Compound; Space group; Case; Functional; Remark; Work function φ [eV]
CoRuLaB2; #119; (100) surface, 5.6 Å thick film; GGA-PBEsol; -; 4.01
Al5Ru6W; #65; (010) surface, 12.7 Å thick film; GGA-PBEsol; -; 4.73
TaAl; P63/mmc; (11-20) surface, 8.7 Å film; r²SCAN; -; 3.71
SnPbSe2; #160; two-dimensional structure, N = 2 layers; N12; doubtful; 4.97